PtSe8Sn2Zr, 2D form, isotropic in-plane strain of +2.25% / DFT-PBEsol / calculated smallest valence-to-conduction band gap at the same k-point 0.324 eV